Computed values

Within LDA, antifluorite Li₂S is found to have a static permittivity of 7.1.
GeSi2 (space group Cm) (-2% uniaxial strain along [100]) was studied in GGA-PBEsol, where its energy relative to the unstrained cell equals 3.746 meV/atom and its uniaxial stress, positive in tension equals -2.836 GPa.